Calculated properties

According to DFT (PBEsol), Pd5Ni4 in Immm has a magnetic moment of 0.52 μB/atom.
According to HSE06 hybrid DFT, monoclinic ZnSb<sub>2</sub> in P2<sub>1</sub>/c has a calculated E<sub>g</sub> (direct) of 0.879 eV.
According to DFT-LDA, a tetragonal CaTaGe(101) slab in P4/nmm (film thickness 14.3 Å) has a calculated bandgap energy of 0.00 eV.
At the r2SCAN meta-GGA level, a tetragonal ZrTa<sub>5</sub>Nb<sub>4</sub>(110) slab in P4/mmm (film thickness 9.3 Å) shows a density of electronic states g(E) within roughly 0.2 eV on either side of the Fermi level of 1.292 states/eV per atom.